Simulation summary

ilmenite-type zinc metatitanate by DFT (r2SCAN) -> net moment 0.0 μB per atom
Heusler ScCu2Ga (Fm-3m) by DFT (r2SCAN) -> net moment 0.0 μB per atom
CsLa<sub>4</sub>Ni<sub>9</sub>ZnGe<sub>10</sub> (I-4m2) by DFT (r2SCAN) -> net moment 0.0 μB per atom
La<sub>18</sub>OTe<sub>35</sub> (Pm) by DFT (r2SCAN) -> net moment 0.0 μB per atom
Cs<sub>4</sub>Li<sub>2</sub>SiAs<sub>2</sub>Te<sub>2</sub> (P2/c) by r²SCAN+rVV10 -> net moment 0.0 μB per atom
ordered Hf<sub>2</sub>In<sub>1.5</sub>Al<sub>0.5</sub>C (P-6m2) by r²SCAN+rVV10 -> net moment 0.0 μB per atom
Zn<sub>8</sub>Sc<sub>6</sub>Ti<sub>6</sub>N<sub>9</sub> (P-3) by DFT (r2SCAN) -> net moment 0.1 μB per atom
Cs<sub>5</sub>BiNbO<sub>3</sub> (Cmc2<sub>1</sub>) by r²SCAN+rVV10 -> net moment 0.0 μB per atom